r²SCAN predicts that In₅Te (space group Cmmm) has a resistivity times mean free path along worst axis of 15.3 ×10⁻¹⁶ Ω m². r²SCAN gives Ir₁₂Ca₂Si₇ (space group P-6) a resistivity times mean free path along worst axis of 125 ×10⁻¹⁶ Ω m². r²SCAN predicts that Au₄NiMg₅ (space group P4/mmm) has a resistivity times mean free path along worst axis of 12.5 ×10⁻¹⁶ Ω m². r²SCAN gives In₈Mg₃Sr₃ (space group Immm) a resistivity times mean free path along worst axis of 36.8 ×10⁻¹⁶ Ω m². r²SCAN gives BaAuGa2Sn (space group Imm2) a resistivity times mean free path along worst axis of 31.1 ×10⁻¹⁶ Ω m². r²SCAN gives Fe₅Nb₂TaB₂ (space group P4/mbm) a resistivity times mean free path along worst axis of 63.9 ×10⁻¹⁶ Ω m² and a spin polarisation of current of 10 %. r²SCAN predicts that PtNiV (space group Pmmm) has a resistivity times mean free path along worst axis of 34.8 ×10⁻¹⁶ Ω m² and a spin polarisation of current of 2 %. r²SCAN gives Sc2ZrSnN (space group P4/mmm) a resistivity times mean free path along worst axis of 13.7 ×10⁻¹⁶ Ω m². r²SCAN gives Mg₂La₃Ge₄ (space group C2/m) a resistivity times mean free path along worst axis of 76.0 ×10⁻¹⁶ Ω m². r²SCAN predicts that Ru₂La₃Ge₄ (space group C2/m) has a resistivity times mean free path along worst axis of 49.0 ×10⁻¹⁶ Ω m². r2SCAN+U gives CrZnMg₆O₈ (space group P4/mmm) a resistivity times mean free path along worst axis of 407 ×10⁻¹⁶ Ω m² and a spin polarisation of current of 88 %. r2SCAN+rVV10 predicts that Ti₃LiS₆ (space group P-3m1) has a resistivity times mean free path along worst axis of 512 ×10⁻¹⁶ Ω m². r²SCAN predicts that VPd₂Se₄ (space group C2/m) has a resistivity times mean free path along worst axis of 45.1 ×10⁻¹⁶ Ω m². r²SCAN gives MnRh4In3 (space group P4/mmm) a resistivity times mean free path along worst axis of 24.8 ×10⁻¹⁶ Ω m² and a spin polarisation of current of 26 %. r²SCAN predicts that Cr₂GdSi₂ (space group I4/mmm) has a resistivity times mean free path along worst axis of 23.5 ×10⁻¹⁶ Ω m² and a spin polarisation of current of -7 %. r²SCAN gives Al₆Co₅Fe (space group Cmmm) a resistivity times mean free path along worst axis of 22.0 ×10⁻¹⁶ Ω m² and a spin polarisation of current of -12 %. r²SCAN predicts that Sc5VN6 (space group C2/m) has a resistivity times mean free path along worst axis of 66.5 ×10⁻¹⁶ Ω m². r²SCAN gives UAsP (space group P4/nmm) a resistivity times mean free path along worst axis of 343 ×10⁻¹⁶ Ω m². r²SCAN gives La2ZnO2 (space group I4/mmm) a resistivity times mean free path along worst axis of 76.2 ×10⁻¹⁶ Ω m². r²SCAN gives Nb₃C₂As (space group P6₃/mmc) a resistivity times mean free path along worst axis of 11.0 ×10⁻¹⁶ Ω m². r²SCAN predicts that Ag5F (space group Cmmm) has a resistivity times mean free path along worst axis of 20.8 ×10⁻¹⁶ Ω m². r²SCAN predicts that diyttrium carbide (Y₂C) (space group P6₃/mmc) has a resistivity times mean free path along worst axis of 43.0 ×10⁻¹⁶ Ω m² and a spin polarisation of current of -3 %. r2SCAN+rVV10 gives Nb₂S (space group P4/nmm) a resistivity times mean free path along worst axis of 41.9 ×10⁻¹⁶ Ω m². r²SCAN gives GaCu₂CaSi (space group Imm2) a resistivity times mean free path along worst axis of 14.2 ×10⁻¹⁶ Ω m².